DFT results

Compound  Theory  Remark  Result
Au(111) on C49-structured TiSi2(010)  r2SCAN+rVV10  -  interface separation energy 2.57 J/m²; W_ad (capped at 2γ_metal) 2.45 J/m²; Young–Dupré contact angle 0 °; metal–substrate distance 2.00 angstrom
P63/mmc C(0001) on Cmcm ZrGe2(021)  r2SCAN+rVV10  -  work of separation per unit area 0.33 J/m²; shortest film–substrate distance 3.30 angstrom; contact potential difference -0.34 eV
Cmce BaB2Se6(001) on Fm-3m Cs2TeCl6(100)  r2SCAN+rVV10  -  work of separation per unit area 0.15 J/m²; shortest film–substrate distance 3.17 angstrom; interface dipole 0.70 eV
tetragonal ZnGeAs2(110) grown on cubic YNiBi(110)  r2SCAN+rVV10  -  work of separation per unit area 1.42 J/m²; shortest film–substrate distance 2.35 angstrom; interface dipole 1.15 eV
orthorhombic WP2(010) grown on tetragonal GdVO4(110)  r2SCAN+rVV10  this method failed a lab check: work of separation  work of separation per unit area 0.88 J/m²
Pm-3m YPt3(100) on P-42m AgIn5Se8(001)  r2SCAN+rVV10  this method failed a lab check: work of separation  work of separation per unit area 1.65 J/m²
P63mc CdS(10-10) on P63mc InN(0001)A  r2SCAN+rVV10  -  work of separation per unit area 1.11 J/m²; shortest film–substrate distance 1.69 angstrom
cubic Co(110) grown on cubic BN(110)  r2SCAN+rVV10  this method failed a lab check: work of separation  work of separation per unit area 2.27 J/m²
P-4m2 CdZnTe2(112) [zincblende (110)] on I41/amd ZrSiO4(110)  r2SCAN+rVV10  -  work of separation per unit area 0.43 J/m²; shortest film–substrate distance 2.06 angstrom; interface dipole -0.02 eV
tetragonal TbVO4(100) grown on trigonal HfS2(0001)  r2SCAN+rVV10  -  work of separation per unit area 0.34 J/m²; shortest film–substrate distance 2.91 angstrom; interface dipole 0.30 eV
cubic ScSb(100) grown on hexagonal BN(0001)  r2SCAN+rVV10  this method failed a lab check: work of separation  work of separation per unit area 0.31 J/m²
hexagonal MoTe2(0001) grown on cubic InP(100)  r2SCAN+rVV10  -  work of separation per unit area 0.33 J/m²; shortest film–substrate distance 3.19 angstrom; interface dipole -0.34 eV
tetragonal GeO2(101) grown on orthorhombic RuAs2(010)  r2SCAN+rVV10  -  work of separation per unit area 1.04 J/m²; shortest film–substrate distance 1.84 angstrom; interface dipole 0.04 eV
Al3Sc(111) on LaAlO3(10−10)  r2SCAN+rVV10  this method failed a lab check: a work of adhesion's change between two substrates  interface separation energy 1.04 J/m²; W_ad (capped at 2γ_metal) 1.04 J/m²; Young–Dupré contact angle 108 °
P42/mnm MoO2(100) on Pnma NiSi(011)  r2SCAN+rVV10  -  work of separation per unit area 1.68 J/m²; shortest film–substrate distance 1.67 angstrom; contact potential difference 1.61 eV
hexagonal Zr5Si3(10-11) grown on rhombohedral RbHoSe2(10-14)  r2SCAN+rVV10  this method failed a lab check: work of separation  work of separation per unit area 1.37 J/m²